DFT results

r²SCAN predicts that N on O's site next to Sr on Zr's site in monoclinic ZrO2 (P21/c) has a minimum energy found with respect to the nearest pair for charge -3 and defect–defect distance 4.63 Å of -0.34 eV and a minimum energy found with respect to the nearest pair for charge -3 and defect–defect distance 4.94 Å of -0.42 eV.